compound, space group, method, average distance from Ca to its 4 nearest neighbors [angstrom]
orthorhombic CaCdZn2O4, Amm2, GGA-PBEsol, 2.213
orthorhombic CaPbTi2O5S, Amm2, GGA-PBE, 2.528